First-principles data

A 2D form of PoHgSe2 (C2/m) (4-layer) was studied in r2SCAN+D3(BJ), where its electron effective mass equals 0.29 electron masses. strontium thioaluminate (I422) was studied in HSE12, where its electron effective mass equals 0.53 electron masses. Sn4SSe7 (Cm) was studied in SCAN (remark: doubtful), where its electron effective mass equals 0.34 electron masses. Within r2SCAN+D3(BJ), GeSSe (P21/c) is found to have an electron effective mass of 0.61 electron masses.